formula & space group & system & functional & remark & result \\
\hline
cubic Ba$_4$C$_3$F & #221 & on the lattice of Ba4O3F & r²SCAN-L & - & density of states within about 0.2 eV of the Fermi energy 1.220 states/eV per atom \\
rhombohedral ScNaSe$_2$ & #160 & - & optB88-vdW & doubtful: it includes the strain energy of another functional's geometry & heat of formation -1.67 eV/atom \\
tetragonal Cs$_2$TaOBrF$_4$ & #107 & - & r²SCAN & without LO-TO splitting & highest Γ-point phonon frequency 918 cm⁻¹ \\
L12 MnPt$_3$ & #221 & +2% biaxial strain in the (111) plane, other dimensions held & PBEsol & - & lowest optical phonon frequency at Γ (imaginary shown as negative) 111.2 cm⁻¹ \\
trigonal SrCa$_2$As$_2$ & #164 & +1.2% biaxial strain in the (0001) plane & PBEsol+D3(BJ) & - & computed band gap E$_g$ 1.41 eV \\
Sr6AsN & C2/m & -3% uniaxial strain along [100] & r²SCAN & - & longest N bond length in the first coordination shell 2.690 Å; mean lateral strain ε$_{lat}$ 1.351 % \\
trigonal ordered ZnS$_{0.5}$Se$_{0.5}$ & #156 & - & HSE06 & - & computed direct band gap 2.683 eV \\
Mn2CoSn & F-43m & -2% biaxial strain in the (111) plane & r²SCAN & - & volume per atom 14.6 Å³ per atom \\
orthorhombic ordered Hg$_{0.5}$Zn$_{0.5}$S & #33 & +2% biaxial strain in the (001) plane & r²SCAN+rVV10 & - & strain energy per atom 6.605 meV/atom; average in-plane normal stress (+ tensile, − compressive) 2.356 GPa \\
ScZn3 & P63/mmc & on the lattice of TiZn3 & r²SCAN & - & phonon contribution to the basal-plane electrical resistivity at 300 K 16.99 micro-ohm cm; c-axis ρ$_e$-ph at 300 K 16.19 micro-ohm cm; electron-phonon coupling parameter 0.328; electron mean free path λ (300 K) 7.975 nm \\
delafossite PdCoO$_2$ & #166 & +1.6% biaxial strain in the (10-10) plane, other dimensions held & r²SCAN & - & avg. NN distance r$_{NN}$ 1.937 Å; minimum first-shell distance around O 1.904 Å; longest O bond length in the first coordination shell 2.035 Å \\
tetragonal K$_3$H$_2$F & #139 & - & SevenNet-0 (machine-learned potential) & - & volume per atom 21.4 Å³ per atom \\
tetragonal AgZnVO$_4$ & #82 & +1.6% biaxial strain in the (100) plane & HISS & - & volume per atom 15.6 Å³ per atom \\
K2RbH2F & I4/mmm & - & LAK & - & directionally averaged hole effective mass (harmonic mean) 1.476 m_0 \\
hexagonal Mg$_5$Zn & #189 & - & r²SCAN & - & density of states within about 0.2 eV of the Fermi energy 0.330 states/eV per atom; direction-averaged Drude plasma frequency 6.420 eV; free-carrier plasma energy in the ab plane 6.042 eV; ω$_p$ ∥ c 7.117 eV; direction-averaged resistivity scaling figure of merit (ρ$_{0λ}$) 12.20 10⁻¹⁶ Ω m²; (ρλ)_ab 13.63 10⁻¹⁶ Ω m² \\
PtCuAgZn & P4mm & - & HSE06 & - & computed band gap E$_g$ 0.00 eV \\
orthorhombic ordered KAuSe$_{1.5}$S$_{0.5}$ & #38 & - & PBEsol & - & directionally averaged hole effective mass (harmonic mean) 1.625 m_0; G$_{Hill}$ 11.51 GPa; Hill-averaged Young's modulus 29.83 GPa; max. Γ phonon freq. (computed cell) 308.1 cm⁻¹; E$_{mix}$ (ref. KAuSe$_2$ and KAuS$_2$, both P4/mbm) 3.346 meV/atom; ν$_{VRH}$ 0.296 \\
cubic CsAg$_3$Br$_4$ & #221 & - & r²SCAN+D3(BJ) & - & computed band gap E$_g$ 1.48 eV \\
orthorhombic SiCN$_2$ & #31 & - & r²SCAN+D3(BJ)-ATM & - & mean electronic dielectric constant ε$_∞$ 5.131; n$_∞$ (orientational average) 2.265 \\
orthorhombic Ti$_6$HfNb$_2$In$_3$ & #65 & -1.2% biaxial strain in the (001) plane & PBEsol & - & lowest optical phonon frequency at Γ (imaginary shown as negative) 46.49 cm⁻¹ \\
ThCr2Si2-type BaRu2As2 & I4/mmm & - & rSCAN & - & heat of formation -0.80 eV/atom \\
orthorhombic cadmium stannate (Cd$_2$SnO$_4$) & #55 & +1.2% biaxial strain in the (100) plane & DD-r²SCANH & - & computed band gap E$_g$ 2.80 eV \\
orthorhombic ordered In$_{0.2}$Ga$_{0.2}$Al$_{0.6}$Sb & #44 & - & PET-OMAD-S (machine-learned potential) & - & heat of formation -0.10 eV/atom \\
hexagonal Y$_2$In & #194 & -1.2% uniaxial strain along [1-100] & r²SCAN+SOC & - & density of states within about 0.2 eV of the Fermi energy 1.290 states/eV per atom; strain energy per atom 0.655 meV/atom; applied uniaxial stress (σ > 0 for tension) -0.653 GPa \\